DFT results

When As2 Nb1 O10 Ta1 (space group Amm2) is calculated with r²SCAN+D3(BJ), the theoretical minimum direct energy gap is 3.807 eV.

We ran PBE0 on Na1 P2 Rb1 Zn2 (space group P-3m1) and found that its theoretical minimum direct energy gap is 2.349 eV.

Experiment gives unstrained BaAl2O4 (P63) a band gap of 5.8 eV (approximate). When BaAl2O4 (space group C2) (-2.4% uniaxial strain along [001]) is calculated with HISS, the theoretical minimum direct energy gap is 6.934 eV.

Measurements on SrSe (Fm-3m) find a smallest direct gap of 4.47 eV (NaCl type, single crystal, 2 K, direct gap at X point). We ran GW (G₀W₀@LDA) on rock salt strontium selenide and found that its theoretical minimum direct energy gap is 3.865 eV.

When Si5 Sn1 (space group I-4m2) (-1.5% uniaxial deformation along [001]) is calculated with GW (G₀W₀@HSE06), the theoretical minimum direct energy gap is 0.928 eV.

Experiment gives unstrained SnSe2 (CdI2 type, P-3m1) a smallest direct gap of 1.97 eV (single crystal, 77 K, allowed direct transitions, optical absorption edge). We ran TASK on 1T-tin(IV) selenide (space group P-3m1) (+4.5% uniaxial deformation along [11-20]) and found that its theoretical minimum direct energy gap is 1.691 eV.

We ran hybrid DFT (HSE06) on As2 In4 P1 Sb1 (space group I-4) and found that its theoretical minimum direct energy gap is 0.444 eV.

When Al5 As4 Bi4 Ga3 (space group R3m) (constrained to the Ga3Al5As4Sb4 lattice) is calculated with PBE0 (remark: doubtful: the k-mesh, or the interpolation on it, may be too coarse), the theoretical minimum direct energy gap is 0.186 eV.

When Ca1 Se2 Sn1 Sr2 Te2 (space group P2/m) (+3.6% shear deformation between [001] and [010]) is calculated with DFT (PBEsol), the theoretical minimum direct energy gap is 1.647 eV.

When Se1 Te7 W4 (space group Cm) (+0.8% uniaxial deformation along [001]) is calculated with hybrid DFT (HSE06), the theoretical minimum direct energy gap is 1.220 eV.

Experiment gives CuGaSe2 (chalcopyrite, I-42d) at ambient pressure a band gap of 1.68 eV (300 K). We ran MS1 on chalcopyrite copper gallium selenide (at 2 GPa) and found that its theoretical minimum direct energy gap is 0.527 eV.

When Hg3 Se4 Zn1 (space group I-42m) is calculated with hybrid DFT (HSE06), the theoretical minimum direct energy gap is 0.360 eV.

When AlNbO4 (space group P2/c) is calculated with BLYP, the theoretical minimum direct energy gap is 3.134 eV.

When unstrained WO3 (P21/c) is measured, the smallest direct gap is 3.5 eV (direct optical gap, photoelectrochemical). We ran DSH on tungsten(VI) oxide (space group Pbcn) (-1% uniaxial deformation along [100]) and found that its theoretical minimum direct energy gap is 3.500 eV.

We ran hybrid DFT (HSE06) on Ag1 Cl6 Rb2 Sc1 (space group Fm-3m) and found that its theoretical minimum direct energy gap is 5.004 eV.

We ran DFT (PBEsol) on Mg2 O7 Sr1 Ti2 (space group Imm2) (-1% uniaxial deformation along [100]) and found that its theoretical minimum direct energy gap is 3.019 eV.

When Br1 Cl1 F4 Hf1 K2 (space group Cm) is calculated with hybrid DFT (HSE06), the theoretical minimum direct energy gap is 6.745 eV.

When Cs2 I4 Se1 (space group I4/mmm) (constrained to the Cs2TeI4 lattice) is calculated with r²SCAN+D4, the theoretical minimum direct energy gap is 1.828 eV.

We ran r²SCAN+D3(BJ)-ATM on Zn5S4Te (space group R3m) and found that its theoretical minimum direct energy gap is 0.728 eV.

When Al1 B2 N3 (space group Cm) (-1% uniaxial deformation along [100]) is calculated with PBE0, the theoretical minimum direct energy gap is 5.376 eV.

When Al1 As1 Ga4 Sb4 (space group I-4m2) is calculated with DFT (PBEsol), the theoretical minimum direct energy gap is 0.154 eV.

We ran hybrid DFT (HSE06) on Al3 As1 Ga1 P3 (space group Pmm2) and found that its theoretical minimum direct energy gap is 2.235 eV.

When Mg3Ga3Si2TaO14 (space group P321) is calculated with r²SCAN+D3(BJ), the theoretical minimum direct energy gap is 4.553 eV.

We ran DFT-LDA on LiCdInSe3 (space group Cm) (+2.4% biaxial strain in the (001) plane, other dimensions held) and found that its theoretical minimum direct energy gap is 0.946 eV.